Crystal, Space group, System, Functional, Remark, Result
Pt2CuAl, Fm-3m, -, DFT-HSE06, -, density of states within about 0.2 eV of the Fermi energy 0.382 states/eV per atom; average Fermi velocity 7.441 10⁵ m/s; energy difference ΔE with respect to the I4/mmm phase 57.36 meV per atom
Ni3Sn-type LaAl3, P63/mmc, -, mBEEF, doubtful, density of states within about 0.2 eV of the Fermi energy 0.292 states/eV per atom
NiS2 (nickel sulfide), P-3m1, at the lattice parameters of NiSe2, HSE12s, -, density of states within about 0.2 eV of the Fermi energy 0.336 states/eV per atom; average Fermi velocity 3.163 10⁵ m/s
Pd-Pt-Ag-Zn compound PdPtAgZn, I4/mmm, -, DFT-r2SCAN, -, density of states within about 0.2 eV of the Fermi energy 0.301 states/eV per atom
Ru-Ni-Mg-Ga compound RuNiMgGa, F-43m, -, DFT-r2SCAN, -, density of states within about 0.2 eV of the Fermi energy 0.376 states/eV per atom; average Fermi velocity 5.956 10⁵ m/s; ħω_p (directional average) 5.355 eV; orientationally averaged ρλ figure of merit 11.07 10⁻¹⁶ Ω m²
perovskite Ti3AlC, -, +2.4% equibiaxial strain in (001), DFT-PBEsol, -, density of states within about 0.2 eV of the Fermi energy 0.656 states/eV per atom; energy relative to the unstrained structure 18.72 meV per atom; average in-plane stress (tensile positive) 8.258 GPa
CoPtSi2 (cobalt platinum silicide), Pmc21, -, DFT-PBEsol, -, "density of states within about 0.2 eV of the Fermi energy 0.225 states/eV per atom; modulus of rigidity (Hill average) 101.1 GPa; modulus of elasticity (Hill average) 260.7 GPa; polycrystalline Poisson's ratio ν (Hill average) 0.289; speed of sound (longitudinal, polycrystalline) 5.879 km s⁻¹; isotropic aggregate VS 3.203 km s⁻¹"
Hf-Fe-Ir-In compound HfFeIrIn, F-43m, -, AM05, -, density of states within about 0.2 eV of the Fermi energy 0.276 states/eV per atom; average Fermi velocity 2.419 10⁵ m/s
W, -, +0.5% [111] uniaxial strain, DFT-HSE06, -, density of states within about 0.2 eV of the Fermi energy 0.300 states/eV per atom; average Fermi velocity 9.690 10⁵ m/s
La2AsTe, R-3m, "+1% (11-20) biaxial strain, out-of-plane dimension fixed", DFT-HSE06, -, density of states within about 0.2 eV of the Fermi energy 0.372 states/eV per atom; average Fermi velocity 6.302 10⁵ m/s; energy relative to the unstrained structure 2.922 meV per atom; average in-plane stress (tensile positive) 1.430 GPa
ordered Ta0.5Nb0.5Ru2Co, I4/mmm, -, DFT-PBEsol, -, density of states within about 0.2 eV of the Fermi energy 1.082 states/eV per atom; modulus of rigidity (Hill average) 136.0 GPa; modulus of elasticity (Hill average) 352.6 GPa; elastic stiffness c11 499.5 GPa; elastic stiffness c12 123.8 GPa; elastic stiffness c13 238.5 GPa
Ir-Cu-Ni compound Ir2CuNi, I-4m2, -, DFT-PBEsol, -, density of states within about 0.2 eV of the Fermi energy 0.922 states/eV per atom; average Fermi velocity 3.123 10⁵ m/s; modulus of rigidity (Hill average) 117.9 GPa; modulus of elasticity (Hill average) 311.8 GPa; elastic stiffness c11 378.2 GPa; elastic stiffness c12 247.1 GPa
Ti-Ta-Mo compound TiTa2Mo, Fm-3m, at the lattice parameters of TiV2Mo, WC, -, density of states within about 0.2 eV of the Fermi energy 1.178 states/eV per atom; average Fermi velocity 5.556 10⁵ m/s
Co2PbGe2 (cobalt lead germanide), P-3m1, -, SCAN+rVV10, -, density of states within about 0.2 eV of the Fermi energy 0.633 states/eV per atom
Mo-Co compound MoCo2, Immm, +3% equibiaxial strain in (001), DFT-r2SCAN, -, density of states within about 0.2 eV of the Fermi energy 0.782 states/eV per atom; average Fermi velocity 3.591 10⁵ m/s; degree of spin polarisation around EF -33.48 %; largest local magnetic moment (spin contribution) 1.512 μB; energy relative to the unstrained structure 26.34 meV per atom; average in-plane stress (tensile positive) 11.08 GPa
VMo2, P-3m1, -, AM05, -, density of states within about 0.2 eV of the Fermi energy 0.571 states/eV per atom; average Fermi velocity 6.199 10⁵ m/s
Mo-Nb-Al compound MoNbAl6, Cmmm, -, DFT (LDA), -, density of states within about 0.2 eV of the Fermi energy 0.397 states/eV per atom
Co5Al, Cmmm, -, DFT-PBEsol, -, density of states within about 0.2 eV of the Fermi energy 1.283 states/eV per atom; degree of spin polarisation around EF -62.15 %; modulus of rigidity (Hill average) 90.41 GPa; modulus of elasticity (Hill average) 237.4 GPa; largest local magnetic moment (spin contribution) 1.417 μB; polycrystalline Poisson's ratio ν (Hill average) 0.313
Ti3S2Se4, P3m1, -, OFR2, -, density of states within about 0.2 eV of the Fermi energy 0.227 states/eV per atom
Ga4NPAs2, Amm2, -, DFT (LDA), -, density of states within about 0.2 eV of the Fermi energy 0.107 states/eV per atom
CuInSi2O6, R32, -, OFR2, -, density of states within about 0.2 eV of the Fermi energy 0.427 states/eV per atom
NiAs-type IrSn, P63/mmc, +1.5% equibiaxial strain in (11-20), optB88-vdW, -, density of states within about 0.2 eV of the Fermi energy 0.392 states/eV per atom; average Fermi velocity 7.687 10⁵ m/s; energy relative to the unstrained structure 4.930 meV per atom; average in-plane stress (tensile positive) 2.629 GPa
AlB2-type ZrB2, P6/mmm, +4.5% shear strain between [0001] and [1-100], WC, -, density of states within about 0.2 eV of the Fermi energy 0.108 states/eV per atom
Ti-V compound TiV, Pm-3m, -, DFT (LDA), not the ground state; doubtful, density of states within about 0.2 eV of the Fermi energy 2.211 states/eV per atom; average Fermi velocity 3.187 10⁵ m/s
Zr2CuGe, P4/mmm, -, DFT-HSE06, -, density of states within about 0.2 eV of the Fermi energy 0.577 states/eV per atom; average Fermi velocity 3.636 10⁵ m/s
Tl-Cu-Bi compound TlCu2Bi, Pmmn, -, HSEsol, -, density of states within about 0.2 eV of the Fermi energy 0.290 states/eV per atom
Sc3SbBi2, P-3m1, -, DFT-r2SCAN, -, density of states within about 0.2 eV of the Fermi energy 0.157 states/eV per atom
Hf3MoC2Si2, P3m1, -, DFT (LDA), -, density of states within about 0.2 eV of the Fermi energy 0.339 states/eV per atom
Zr-Ta-Au compound ZrTaAu8, Cmmm, -, vdW-DF-cx, -, density of states within about 0.2 eV of the Fermi energy 0.517 states/eV per atom
Sn2Te (tin telluride), P63/mmc, -, optB86b-vdW, -, density of states within about 0.2 eV of the Fermi energy 0.465 states/eV per atom
GePdNi2Si2, P4mm, -, rMS-RPBEl, -, density of states within about 0.2 eV of the Fermi energy 0.462 states/eV per atom
HfZrMoRh, P4mm, at 9 GPa, optB88-vdW, -, density of states within about 0.2 eV of the Fermi energy 0.835 states/eV per atom; average Fermi velocity 3.352 10⁵ m/s